{"compound": "monoclinic InGa5Se5S", "space_group": "Cm", "method": "r2SCAN+D3(BJ)", "ΔE_f [eV atom⁻¹]": -0.69}
{"compound": "monoclinic ordered CdS0.25Se0.625Te0.125", "space_group": "Cm", "system": "neutral Se vacancy (site 5 of 5), pure-element reservoirs, 32-atom supercell", "method": "PET-OMat-S (machine-learned potential)", "E_form [eV]": 2.51}
{"compound": "cubic Na2PdH6(111)", "space_group": "Fm-3m", "system": "16.7 Å thin film", "method": "PBEsol", "surface energy γ [J/m²]": 0.19}
{"compound": "In4Ga4SeSTe6", "space_group": "Pm", "method": "PET-MAD-S 1.6 (machine-learned potential)", "shear modulus (VRH average) [GPa]": 17.83, "isotropic Young's modulus in the Voigt–Reuss–Hill (VRH) scheme [GPa]": 46.28, "ω_max(Γ) of the simulation cell [cm⁻¹]": 164.1, "ΔH_mix relative to In2Ga2SeTe3 (R3m) and In2Ga2STe3 (R3m) [meV atom⁻¹]": -0.034, "Poisson's ratio (Voigt–Reuss–Hill average)": 0.298, "longitudinal wave speed c_L in a polycrystal [km/s]": 3.119}